## HfGeS₄ (Cmc2₁, #36)
r²SCAN+rVV10 and r²SCAN results
elastic modulus c44: 16.1 GPa
elastic modulus c55: 32.8 GPa
elastic modulus c66: 17.6 GPa

## NiBi₂O₆ (Pnnm, #58), at 600 kelvin
r²SCAN+U results
lattice thermal conductivity κL in the a direction: 4.2 W/(m·K)
κL,b: 8.9 W/(m·K)
lattice part of the thermal conductivity along c: 4.7 W/(m·K)

## UScS₃ (Cmcm, #63), at 300 kelvin
r2SCAN results
κ_lat: 4.3 W/(m·K)
isotopically pure κph: 4.4 W/(m·K)
κ_lat (grain size 100 nm): 2.9 W/(m·K)
lattice thermal diffusivity: 2.4 mm²/s
heat capacity at constant volume (Cv): 1.79 MJ/(m³ K)
specific-heat-weighted anharmonic phonon linewidth in percent of frequency: 1.3

## Mg₇Ba₆F₂₆ (Immm, #71)
r2SCAN results
avg. on-site spring constant k of Ba: 104 N/m
avg. on-site spring constant k of Mg: 211 N/m
avg. on-site spring constant k of F: 99 N/m